Simulation summary

[HISS] near-interface Si vacancy with added H in an amorphous SiO2/amorphous InGaZnO4 stack, at a depth of 1.8 Å in amorphous SiO2 from interface 1 (remark: one site in one model; a metastable level in HSE06; the passivant doesn't stay bonded at the defect; the defect moves or rebonds away from this site; includes a wider rearrangement of the stack; an unsure charge correction; the same calculation in HSE06 missed its lab check): ε(-2/-3) − E_VBM, a-InGaZnO4 = 1.49 eV